DFT results

PET-OMat-S (machine-learned potential) predicts that Ni₃Li in Pmm2, no. 25 has a shear modulus (VRH average) of 62.33 GPa, a polycrystalline Young's modulus (Hill) of 162.2 GPa, a Voigt-Reuss-Hill Poisson ratio ν_VRH of 0.301, a speed of sound (longitudinal, polycrystalline) of 5.574 km s⁻¹, an isotropic aggregate V_S of 2.974 km s⁻¹ and a Debye temperature from elastic wave velocities of 447.8 K.